Simulation summary

formula; space group; system; method; ionization potential [eV]
(110) Ag1 C2 Rb1 surface; P4/mmm; 12.6 Å thin film; GGA-PBEsol; 5.0
BaScIrO6; P312; (11-20) surface, 10.6 Å film; GGA-PBEsol; 5.7
(101) Ga2 Te5 surface; I4/m; 10.3 Å thin film; rSCAN; 5.5
(010) Au1 Cd1 Cs2 O1 surface; P21/m; 4.9 Å thin film; GGA-PBEsol; 2.9
(010) Cd1 Hg2 Te5 Zn2 surface; R3m; 4.5 Å thin film; mBEEF; 5.6
(100) Al1 Cl4 Cs1 surface; Pnma; 5.8 Å thin film; DFT-LDA; 7.5
F3 H1 Mg1 Rb2; -; (100) film, ~10 Å slab cut parallel to {100} of the tetragonal parent structure, with K occupying the outermost Rb sites; WC; 4.7
Mg2Cd3SSe4; R3m; (11-20) surface, 6.3 Å film; GGA-PBEsol; 5.8
(100) Sb5 Sc1 Y4 surface; I4/m; 9.6 Å thin film; r²SCAN; 4.2
La2NiPtO6; P21/c; (010) surface, 11.3 Å film; HSE12s; 6.5
(11-20) Cd2 In2 O5 surface; R3m; 7.1 Å thin film; HSE; 6.5
(11-20) Al1 As1 In1 Sb1 surface; P3m1; 8.6 Å thin film; WC; 4.9